Calculated properties

We ran WC on Al$_2$InPAs$_2$ in I$\bar{4}$m2, No. 119 (uniaxially strained by -3% along [110], zero transverse strain) and found that its calculated VBM–CBM gap is 1.06 eV.